First-principles data

| crystal | case | functional | remark | result |
|---|---|---|---|---|
| (101)-oriented alpha-cristobalite SiO2 with a silanol number of 4.9 OH/nm2 (all single silanols) | reaction La-O-H* + SiCl4 → La-O-SiCl3* + HCl (next cycle's ligand exchange; following O-H* + LaCp3 → O-La(C5H5)2* + CpH and then O-La(C5H5)2* + H2O → O-La(C5H5)(OH)* + CpH and then O-La(C5H5)(OH)* + H2O → O-La(OH)2* + CpH; the grafted La is bonded to two O and two OH of the surface), simulation cell of area 1.63 nm² | RPBE//r2SCAN+rVV10 | r2SCAN+rVV10 missed its lab check on barriers; a lower path may exist; the starting surface has a lower form | activation barrier (from an intermediate) 0.37 eV; transition-state energy (relative to the separated reactants) 0.07 eV; reverse barrier (from an intermediate) 0.98 eV; overall barrier (largest rise from any state to a later one, desorption included) 0.37 eV |
| Ge(100)-(2×1), with one H on each dimer atom | reaction Ge-H* + SiH2Cl2 → Ge-Cl* + SiH3Cl (ligand's swap with surface hydrogen), 1.28 nm² cell | rev-vdW-DF2//r2SCAN+rVV10 | not checked against measurements | activation barrier (from the adsorbed state) 1.16 eV; transition-state energy (relative to the separated reactants) 0.90 eV; reverse barrier (from the adsorbed products) 1.07 eV; overall barrier (largest rise from any state to a later one, desorption included) 1.16 eV |